crystal	system	method	remark	log k (base 10, k in s⁻¹) for the surface reaction from the adsorbed state at 250 °C
clean (0001) facet of Ru	reaction PhPO3H2 → C6H6O3P* + H* (by C-H scission; PhPO3H2 = phenylphosphonic acid), surface cell area 1.01 nm², p = 10 Pa	transition-state theory on optB88-vdW//r2SCAN+rVV10	r2SCAN+rVV10 missed its lab check on sticking probabilities; with estimated vibrations	5.7
a-Si3N4 with 4.3 NH2/nm² and 4.3 NH/nm²	reaction Ru(tmm)(CO)3 → Ru(tmm)(CO)2* + CO (Ru(tmm)(CO)3 = tricarbonyl(trimethylenemethane)ruthenium) at a full inhibitor layer of 1,2,4-triazole (bound by triazole + NH2* → C2H2N3* + NH3; 3.4 per nm²), less one molecule per cell,, surface cell area 1.16 nm², p = 10 Pa	transition-state theory on rev-vdW-DF2//r2SCAN+rVV10	not checked against measurements; its edge-sharing tetrahedra may be unusually reactive; one patch of a glass that a learned potential made; the slab has a lower form; with estimated vibrations	-5.9